Crystal, Symmetry, Method, Remark, Result
rhombohedral iron titanium oxide (Fe3TiO6), R3, r²SCAN+rVV10, -, largest atomic moment 3.70 μB; magnetisation 0.46 T; size of the spin polarisation at Fermi level 34 %; lead of parallel spins over the best other order -147 meV per magnetic atom
tetragonal TiFe3Co8Al4 intermetallic, P4/mmm, r²SCAN, -, largest atomic moment 2.97 μB; magnetisation 1.01 T; size of the spin polarisation at Fermi level 93 %; lead of parallel spins over the best other order 5 meV per magnetic atom
tetragonal hafnium osmium bromide (Hf2OsBr2), I4/mmm, r²SCAN+rVV10, -, largest atomic moment 0.07 μB; magnetisation 0.03 T; size of the spin polarisation at Fermi level 1 %
monoclinic europium niobium molybdenum oxide (Eu5Nb4MoO20), C2/c, r²SCAN, the magnetic order is undecided, largest atomic moment 6.11 μB; magnetisation 0.92 T; size of the spin polarisation at Fermi level 100 %